{"formula": "Cd3InGa2P3Se3", "sg": "Cm", "xc": "r²SCAN", "conduction-band effective mass [m_e]": 0.09}
{"formula": "ordered Zn1.5Cd0.5BiPN4", "sg": "#1", "xc": "HISS", "conduction-band effective mass [m_e]": 0.49}
{"formula": "Pb3SSe2", "sg": "#15", "xc": "r2SCAN+rVV10", "remark": "doubtful", "conduction-band effective mass [m_e]": 0.15}
{"formula": "Ba2HfO4", "sg": "Pbam", "xc": "r2SCAN-L", "conduction-band effective mass [m_e]": 0.59}
{"formula": "ordered Sc0.4Ga0.4Al0.2N", "sg": "#160", "xc": "GGA-PBEsol", "conduction-band effective mass [m_e]": 0.24}
{"formula": "potassium lithium zinc selenide KLiZnSe2", "sg": "#119", "xc": "MVS", "conduction-band effective mass [m_e]": 0.26}
{"formula": "ordered LiMgSb0.5P0.5", "sg": "#99", "xc": "r²SCAN", "remark": "doubtful", "conduction-band effective mass [m_e]": 0.45}
{"formula": "AlAsO4", "sg": "P21", "xc": "r²SCAN", "conduction-band effective mass [m_e]": 0.55}
{"formula": "Na3Ag3Sb2", "sg": "R-3m", "xc": "r2SCAN+SOC", "remark": "doubtful", "conduction-band effective mass [m_e]": 0.19}
{"formula": "H2AlCoO4", "sg": "#8", "xc": "rVV10", "remark": "doubtful", "conduction-band effective mass [m_e]": 0.74}
{"formula": "Te4Bi3AsSe2", "sg": "#8", "xc": "r2SCAN+D3(BJ)", "conduction-band effective mass [m_e]": 0.16}
{"formula": "beryllium magnesium zinc telluride BeMg2Zn2Te5", "sg": "#160", "xc": "HISS", "conduction-band effective mass [m_e]": 0.17}
{"formula": "Li2CuPS4", "sg": "I-4", "xc": "TASK", "conduction-band effective mass [m_e]": 1.41}
{"formula": "Si3Ge3N8", "sg": "R-3m", "xc": "GGA-PBEsol", "conduction-band effective mass [m_e]": 0.37}
{"formula": "barium lithium silver antimonide Ba4Li3AgSb4", "sg": "#44", "xc": "TASK", "remark": "doubtful", "conduction-band effective mass [m_e]": 0.31}
{"formula": "AsSe5F", "sg": "P1", "xc": "rVV10", "remark": "doubtful", "conduction-band effective mass [m_e]": 0.63}
{"formula": "cesium lithium antimonide CsLi2Sb", "sg": "#38", "xc": "LMBJ", "conduction-band effective mass [m_e]": 0.35}
{"formula": "CdCu2SiSe4", "sg": "#121", "xc": "HISS", "conduction-band effective mass [m_e]": 0.16}
{"formula": "Mg4Zn3HgAs4", "sg": "P1", "xc": "r²SCAN", "conduction-band effective mass [m_e]": 0.20}
{"formula": "intermetallic LiTaIrIn", "sg": "#216", "xc": "r²SCAN", "conduction-band effective mass [m_e]": 0.43}
{"formula": "SrSnP2O8", "sg": "#12", "xc": "r²SCAN", "conduction-band effective mass [m_e]": 0.63}
{"formula": "potassium lithium antimonide KLi2Sb", "sg": "#160", "xc": "GGA-PBEsol", "conduction-band effective mass [m_e]": 0.18}
{"formula": "KLaSeTe", "sg": "#160", "xc": "GGA-PBEsol", "conduction-band effective mass [m_e]": 0.58}
{"formula": "Ba2CuAgCd2S5", "sg": "#8", "xc": "SG4", "conduction-band effective mass [m_e]": 0.23}
{"formula": "Ga4BSb5", "sg": "#44", "xc": "r²SCAN", "remark": "doubtful", "conduction-band effective mass [m_e]": 0.05}
{"formula": "ordered Ac2Se0.5S1.5Te", "sg": "#8", "xc": "GGA-PBEsol", "remark": "doubtful", "conduction-band effective mass [m_e]": 0.45}
{"formula": "W4Te5Se3", "sg": "Cm", "xc": "rVV10", "remark": "doubtful", "conduction-band effective mass [m_e]": 0.50}
{"formula": "Li2GeO3", "sg": "Cc", "xc": "TASK", "conduction-band effective mass [m_e]": 0.64}
{"formula": "ordered Ga0.8Al0.2Sb", "sg": "#82", "xc": "HISS", "conduction-band effective mass [m_e]": 0.15}
{"formula": "cesium rubidium iridium telluride CsRb2Ir3Te6", "sg": "#8", "xc": "GGA-PBEsol", "remark": "doubtful", "conduction-band effective mass [m_e]": 0.25}
{"formula": "ZrGeO4 (zirconium germanate)", "sg": "#20", "xc": "MGGAC", "conduction-band effective mass [m_e]": 0.74}
{"formula": "LiZrRuP", "sg": "F-43m", "xc": "TASK", "remark": "doubtful", "conduction-band effective mass [m_e]": 0.42}